compound; space group; case; method; remark; result
c-BN; -; Si atom occupying a B lattice site neighboring a Si atom occupying a B lattice site, charge 0, atom: B with 4 N at 1.57 to 1.58 Å, 2.4 Å from the defect; HSE06 ΔSCF on r2SCAN geometries; such values missed their lab check, which had only other elements; core-level B 1s binding-energy shift (relative to the perfect crystal) 0.23 eV
wurtzite AlN; P63mc; B on Al's site next to Zr on Al's site, charge +1, atom: B with 4 N at 1.63 to 1.70 Å, part of the defect; HSE06 ΔSCF on r2SCAN geometries; such values missed their lab check, which had only other elements; core-level B 1s binding-energy shift (relative to B on Al's site at charge 0) 0.48 eV